Calculated properties

| Crystal | Symmetry | System | Functional | Remark | Result |
|---|---|---|---|---|---|
| Sc4BiTe3 | Pmm2 | - | r2SCAN | - | V/N 26.3 Å3/atom |
| TaNbCAs | No. 164 | Ge-for-As substitution, site fraction 1/8 | SevenNet-0 (machine-learned potential) | - | ΔE_sub 0.40 eV |
| Ru2AlSi(1 1 0) surface | No. 123 | 6.2 Å slab | r2SCAN | - | surface energy per unit area 2.27 J m⁻² |
| MgZrAu6 | No. 12 | neutral Au monovacancy (next to 8 Au, 2 Mg and 2 Zr), calculated in a cell of 32 atoms | AM05 | - | D(E) averaged from about 0.4 eV below to about 0.4 eV above EF 0.397 states/eV per atom |
| Ni2Cu3Al3(10-10) surface | No. 189 | 11.2 Å slab | HSE06 | doubtful: it includes the strain energy of another functional's geometry | surface energy per unit area 2.01 J m⁻² |
| Sn2Ge3Se2Te3(11-20) surface | No. 160 | 6.3 Å slab | rMS-RPBEl | - | VBM depth below vacuum 4.78 eV |
| Sc6Te5 | C2/m | - | PBEsol | - | V/N 24.8 Å3/atom |
| Ga2Al3P5 | No. 8 | - | DD-r2SCANH | - | photon energy at which the absorption coefficient reaches 10 μm⁻¹ 3.993 eV; reflectance R at λ = 589 nm 24.32 %; refractive index at 589 nm 2.946; extinction coefficient κ (λ = 589 nm) 0.000; refractive index at 193 nm 2.291; extinction coefficient κ (λ = 193 nm) 2.927 |
| Mn3Si | No. 225 | Rh-for-Si substitution, Rh doping level: 6.25% | r2SCAN | doubtful: the cells may be in different spin or electronic states, so their differences needn't come from the stated change | a 5.678 Å; ⟨d⟩ from the doped site to its 8 NNs 2.563 Å; ΔV_atom/V_atom 5.947 % |
| Lu5Rh3 | No. 193 | neutral antisite Rh on the Lu sublattice (8-fold site), calculated in a cell of 32 atoms | r2SCAN | - | D(E) averaged from about 0.4 eV below to about 0.4 eV above EF 0.563 states/eV per atom |
| BaMg4Ge3 | No. 123 | neutral Ge interstitial, 32-atom host supercell, chemical potentials taken from the elemental phases | PBEsol | - | energy of formation 0.89 eV |
| In3GaP2As2 | R3m | Sb substituting for P (site 1 of 4), 1 in 12 | r2SCAN | - | ΔE_sub 0.61 eV |
| SrMg2SnSi | No. 107 | - | BLYP | - | calculated Eg 0.00 eV |
| Pb2GeBr6 | P-31m | sheet, 2 layers | HSE06 | - | VBM depth below vacuum 7.10 eV |
| HfRhSi | - | (100)-oriented film, thickness ~13 Å, Nb replacing the outermost Hf atoms | HSE06 | - | D(E) averaged from about 0.2 eV below to about 0.2 eV above EF 0.340 states/eV per atom; spin polarization P close to the Fermi level 16.55 %; highest spin moment of any atom 0.508 μ_B |
| Hf4Fe(1 0 0) surface | No. 87 | 3.8 Å slab | MGGAC | - | D(E) averaged from about 0.2 eV below to about 0.2 eV above EF 0.832 states/eV per atom; spin polarization P close to the Fermi level -26.21 %; highest spin moment of any atom 2.825 μ_B |